- tetragonal AgSn<sub>4</sub> (space group P4/nbm), (101) facet, 6.6 Å thick layer: SOGGA (remark: doubtful: it includes the strain energy of another functional's geometry) surface energy 0.59 J/m²
- NaCl-type neptunium monotelluride, (110) facet, 4.3 Å thick layer: r²SCAN work function 3.35 eV
- monoclinic Ta<sub>2</sub>Co<sub>3</sub>Cu<sub>3</sub> (space group Cm), (010) facet, 3.6 Å thick layer: PET-OMat-S (machine-learned potential) surface energy 2.08 J/m²
- orthorhombic Ti<sub>5</sub>WRu<sub>6</sub> (space group Immm), (001) facet, 19.4 Å thick layer: GGA-PBEsol density of states within about 0.2 eV of the Fermi level 0.613 states/eV per atom